With binary-encounter-Bethe (BEB) theory on Hartree-Fock orbitals with an ωB97M-V threshold, we obtain for gaseous NbCl5(NCMe) (name: (acetonitrile)pentachloroniobium) (remark: not checked against measurements) a total electron-impact ionization cross section at 100 eV of 24.1 Å², a total electron-impact ionization cross section at 200 eV of 19.0 Å², a total electron-impact ionization cross section at 500 eV of 11.0 Å² and a total electron-impact ionization cross section at 1000 eV of 6.67 Å².

With HSE06 on r2SCAN geometries, we obtain for a Zn atom (bonded to 4 O; 3.28 Å from the defect) at an O vacancy holding two H (charge +2; as one H on metal and a hydroxyl; the missing O was bonded to 2 In and 1 Zn; nearest metals In at 1.8 Å, Zn at 2.5 Å, Zn at 2.7 Å, In at 2.8 Å and Zn at 3.2 Å) in amorphous In-Ga-Zn oxide (In:Ga:Zn = 2:1:2) (remark: such values missed their lab check; a learned potential made the glass; the structure isn't a minimum in HSE06; includes a lasting rearrangement of the glass; the sign means little, as η is near 1) a quadrupole coupling C_Q of ⁶⁷Zn of 11.3 MHz.